Calculated properties

1. In(101) (I4/mmm)/Nb(110) (Im-3m), lattice match 2: r2SCAN+rVV10 work of separation 2.64 J/m², shortest distance across 2.86 Å, contact potential -0.660 eV
2. MoB(001) (I4_1/amd)/ZnO(10-10) (P6_3mc): r2SCAN+rVV10 (remark: this method failed a lab check: work of separation) work of separation 1.65 J/m²
3. Pt(001)/orthorhombic perovskite-structured CaZrO3(001) interface: r2SCAN+rVV10 (remark: this method failed a lab check: a work of adhesion's change between two substrates) work of separation 1.58 J/m², work of adhesion (at most twice the metal's surface energy) 1.58 J/m², contact angle 112 degrees
4. BaAg2(112) (Imma)/CoSi2(110) (Fm-3m): r2SCAN+rVV10 work of separation 1.97 J/m², shortest distance across 2.49 Å, contact potential -2.36 eV
5. CaAgP(10-10) (P-62m)/GaAs(111)B (F-43m): r2SCAN+rVV10 work of separation 1.80 J/m², shortest distance across 2.35 Å
6. P42/mnm GeO2(110) on F-43m AlSb(110): r2SCAN+rVV10 work of separation 1.52 J/m², shortest distance across 1.83 Å, interface dipole 0.999 eV
7. TmOI(001) (P4/nmm)/Ga2O3(100) (C2/m): r2SCAN+rVV10 work of separation 0.284 J/m², shortest distance across 3.43 Å, interface dipole -0.145 eV
8. P63/mmc Ti(0001) on P63/mmc Pt2Si3(0001), fit 2: r2SCAN+rVV10 work of separation 3.93 J/m², shortest distance across 2.40 Å, contact potential 0.305 eV
9. Ra(110) (Im-3m)/Ti2GaN(0001) (P6_3/mmc): r2SCAN+rVV10 work of separation 1.80 J/m², shortest distance across 3.18 Å, contact potential -2.49 eV
10. CdBr2(0001) (P6_3mc) [4H polytype]/GaAs(111)A (F-43m), lattice match 2: r2SCAN+rVV10 work of separation 0.276 J/m², shortest distance across 3.25 Å, interface dipole -0.353 eV
11. SeO2(100) (P4_2/mbc)/ZnSiN2(010) (Pna2_1): r2SCAN+rVV10 work of separation 1.06 J/m², shortest distance across 1.72 Å, interface dipole 0.0389 eV
12. HfTe3(001) (P2_1/m)/TiSi2(111) (Fddd): r2SCAN+rVV10 work of separation 0.678 J/m², shortest distance across 2.75 Å, contact potential 0.193 eV
13. Cd(10-11) (P6_3/mmc)/CdO(100) (Fm-3m): r2SCAN+rVV10 (remark: this method failed a lab check: work of separation) work of separation 1.14 J/m²
14. CuTe(001) (Pmmn)/CaGeN2(001) (I-42d): r2SCAN+rVV10 (remark: this method failed a lab check: work of separation) work of separation 0.524 J/m²
15. SrTiO3(100) (Pm-3m)/ZrO2(001) (P4_2/nmc): r2SCAN+rVV10 work of separation 1.68 J/m², shortest distance across 1.92 Å, interface dipole -0.746 eV
16. I41/amd WB(112) on Fm-3m Au(100): r2SCAN+rVV10 work of separation 2.61 J/m², shortest distance across 2.14 Å, contact potential -0.301 eV